Computed values

[G0W0@r²SCAN] TmAgSe2 (#62), start: r²SCAN, carriers: holes (remark: without spin-orbit coupling): assured hole density-of-states effective mass (G0W0) = 1.50 mₑ, hole complexity factor (G0W0) = 3.0, assured Nv*K* for holes from single-shot GW = 3.0